Calculated properties

EAM (force field) run on W3Ni2Al4 (C222) finished: volume = 16.0 Å^3/atom
DFT-LDA run on Zr2LaNaO6 (Pmma), Pmma atomic arrangement with 33% mixed pairs (remark: doubtful: it includes the strain energy of another functional's geometry) finished: formation energy per atom = -3.54 eV atom⁻¹